Simulation summary

According to HISS, the (010) surface plane of monoclinic GdO2 in C2/m (5.8 Å film) has an electron affinity of 1.0 eV.
At the hybrid DFT (HSE06) level, a neutral Si-on-Ge antisite (Si_Ge) (next to 4 Si) in trigonal ordered Sn0.375Ge0.25Si0.375 in P3m1 (32-atom cell, from the pure elements) (remark: doubtful: it includes the strain energy of another functional's geometry) shows a defect formation energy of 0.1 eV.